Calculations on RuBiO₃ (space group R3c) with LDA yield an electronic DOS in a window of about ±0.2 eV centered on the Fermi energy of 0.625 states/eV per atom.

Calculations on Ti5Ga4 (space group P63/mcm) (+3% uniaxial strain along [0001], other dimensions held) with optB88-vdW yield a theoretical bandgap of 0.00 eV.

With GGA-PBEsol, we obtain for MoTiN (space group I4₁md) (+1.2% uniaxial strain along [100]) a c-axis lattice parameter of 8.046 angstrom, a calculated density of 7.357 g cm⁻³, an average nearest-neighbor distance of 2.037 angstrom, a minimum first-shell coordination distance d_min of N of 2.023 angstrom, a first-shell N bond distance (max.) of 2.122 angstrom and an average transverse strain of -0.389 %.

With GGA-PBE, we obtain for CaSrTi2O6 (space group Pmm2) (-1% biaxial strain in the (001) plane) an a-axis length of 3.840 angstrom, a cell length b of 7.678 angstrom, a c-axis lattice parameter of 4.190 angstrom, a calculated density of 4.294 g cm⁻³, an average nearest-neighbor distance of 1.997 angstrom and a minimum first-shell coordination distance d_min of O of 1.795 angstrom.